First-principles data

crystal  symmetry  case  functional  result
NiAs-type SnPt  -  -  DFT (PBEsol)  DOS within ~0.2 eV of E_F 0.393 states/eV per atom; mean Fermi speed 9.212 10⁵ m/s
CrRe2  P-3m1  -  DFT (r2SCAN)  DOS within ~0.2 eV of E_F 0.989 states/eV per atom
B2 LaMg  -  -  r2SCAN+D3(BJ)-ATM  DOS within ~0.2 eV of E_F 1.002 states/eV per atom; mean Fermi speed 3.665 10⁵ m/s
RuTi  P4/nmm  -  PBE+SOC  DOS within ~0.2 eV of E_F 0.846 states/eV per atom; mean Fermi speed 3.261 10⁵ m/s
PbSiGe  Cm  -  r2SCAN+SOC  DOS within ~0.2 eV of E_F 0.089 states/eV per atom
Pb2Pd  I4/mcm  +1% biaxial strain parallel to (001), zero out-of-plane strain  DFT (PBEsol)  DOS within ~0.2 eV of E_F 0.491 states/eV per atom; E(ε) − E(0) 2.364 meV/atom; mean in-plane normal stress in the tension-positive convention 1.727 GPa
TiZrN2  R-3m  at the lattice parameters of ZrMoN2  DFT (PBE)  DOS within ~0.2 eV of E_F 0.412 states/eV per atom; mean Fermi speed 6.300 10⁵ m/s
Co6TaW  P-6m2  -  DFT (r2SCAN)  DOS within ~0.2 eV of E_F 0.394 states/eV per atom; degree of spin polarisation around E_F -36.50 %; maximum spin magnetic moment on a single atom 0.762 μB
W2Nb2CN  P4mm  -  DFT (PBE)  DOS within ~0.2 eV of E_F 0.354 states/eV per atom
TaScB4  Pmmm  -1% (001) biaxial strain  DFT (PBE)  DOS within ~0.2 eV of E_F 0.114 states/eV per atom; E(ε) − E(0) 3.836 meV/atom; mean in-plane normal stress in the tension-positive convention -6.489 GPa
ZrHf  Pm-3m  pressurized to 3 GPa  TPSS  DOS within ~0.2 eV of E_F 1.621 states/eV per atom; mean Fermi speed 4.126 10⁵ m/s
AgLi2  P6/mmm  -  WC  DOS within ~0.2 eV of E_F 0.340 states/eV per atom; mean Fermi speed 7.876 10⁵ m/s
FeMnV2  P4/mmm  -  DFT (PBEsol)  DOS within ~0.2 eV of E_F 0.953 states/eV per atom; mean Fermi speed 2.539 10⁵ m/s; degree of spin polarisation around E_F 43.38 %; maximum spin magnetic moment on a single atom 0.663 μB
ZnCu2SiO4  P-3m1  -  DFT (PBE)  DOS within ~0.2 eV of E_F 0.341 states/eV per atom; degree of spin polarisation around E_F -25.11 %; maximum spin magnetic moment on a single atom 0.102 μB
Ga3PdSr  Cmcm  +3% strain applied along the [100] axis  WC  DOS within ~0.2 eV of E_F 0.303 states/eV per atom
PbMg3S4  Pm-3m  -  LAK  DOS within ~0.2 eV of E_F 0.005 states/eV per atom